Crystal & Symmetry & System & Functional & Result \\
\hline
MgMnP & P4/nmm, tetragonal & - & r2SCAN+rVV10 & density of electronic states g(E) within roughly 0.2 eV on either side of the Fermi level 0.329 states/eV per atom; degree of spin polarisation around EF 42.66 %; maximum atom-resolved spin moment 2.499 μB \\
CaLaPd₂As₂ & P-3m1, trigonal & uniaxial [11-20] strain of +3.6% & OFR2 & density of electronic states g(E) within roughly 0.2 eV on either side of the Fermi level 0.333 states/eV per atom \\
MgFe₂SiP & I4mm, tetragonal & same cell size and shape as CdFe₂SiP & vdW-DF2 & density of electronic states g(E) within roughly 0.2 eV on either side of the Fermi level 0.808 states/eV per atom \\
Rh₂Ni₂Mg₃In & Fmmm, orthorhombic & (100) in-plane biaxial strain of +1.5% & r2SCAN+rVV10 & density of electronic states g(E) within roughly 0.2 eV on either side of the Fermi level 0.226 states/eV per atom; strain energy per atom 3.865 meV/atom; average in-plane normal stress (+ tensile, − compressive) 2.880 GPa \\
TaAgAl & P4/nmm, tetragonal & - & r²SCAN & density of electronic states g(E) within roughly 0.2 eV on either side of the Fermi level 0.437 states/eV per atom; direction-averaged Drude plasma frequency 4.582 eV; in-plane Drude plasma frequency 5.435 eV; Drude ħω_p (c-axis component) 1.974 eV; bulk resistivity × MFP, directional mean 14.77 10⁻¹⁶ Ω m²; basal-plane ρλ 10.56 10⁻¹⁶ Ω m² \\
TiPtAg & I4mm, tetragonal & - & LDA & density of electronic states g(E) within roughly 0.2 eV on either side of the Fermi level 0.541 states/eV per atom; average electron speed at the Fermi level 3.349 10⁵ m/s \\
NbCo2Zn & Fm-3m & +2.4% biaxial strain in the (001) plane, other dimensions held & r²SCAN & density of electronic states g(E) within roughly 0.2 eV on either side of the Fermi level 0.549 states/eV per atom; average electron speed at the Fermi level 2.868 10⁵ m/s; degree of spin polarisation around EF 42.25 %; maximum atom-resolved spin moment 0.874 μB; strain energy per atom 18.48 meV/atom; average in-plane normal stress (+ tensile, − compressive) 9.123 GPa \\
NaS₂F₂ & C2/m, monoclinic & - & HSE & density of electronic states g(E) within roughly 0.2 eV on either side of the Fermi level 0.069 states/eV per atom; Voigt–Reuss–Hill shear modulus 14.32 GPa; Young's modulus (Voigt–Reuss–Hill average) 35.29 GPa; isotropic Poisson ratio (VRH) 0.233; aggregate compressional wave velocity VP 4.130 km/s; transverse sound velocity vt of the polycrystalline aggregate 2.438 km/s \\
Hf2GaC & R-3m & -1.5% uniaxial strain along [11-20] & GGA-PBEsol & density of electronic states g(E) within roughly 0.2 eV on either side of the Fermi level 0.282 states/eV per atom; average electron speed at the Fermi level 6.186 10⁵ m/s; strain energy per atom 2.924 meV/atom; uniaxial stress (tension positive) -4.009 GPa \\
Y₃GaSe₂ & Immm, orthorhombic & (001) in-plane biaxial strain of -2% & revTPSS & density of electronic states g(E) within roughly 0.2 eV on either side of the Fermi level 0.215 states/eV per atom \\
Ti₂AlC & R3m, rhombohedral & - & r²SCAN & density of electronic states g(E) within roughly 0.2 eV on either side of the Fermi level 0.338 states/eV per atom; average electron speed at the Fermi level 4.337 10⁵ m/s; direction-averaged Drude plasma frequency 3.590 eV; in-plane Drude plasma frequency 4.283 eV; Drude ħω_p (c-axis component) 1.404 eV; bulk resistivity × MFP, directional mean 19.22 10⁻¹⁶ Ω m² \\
Ti3MoSi2 & Fmm2 & -1% uniaxial strain along [010] & HSE & density of electronic states g(E) within roughly 0.2 eV on either side of the Fermi level 0.566 states/eV per atom; strain energy per atom 1.327 meV/atom; uniaxial stress (tension positive) -3.037 GPa \\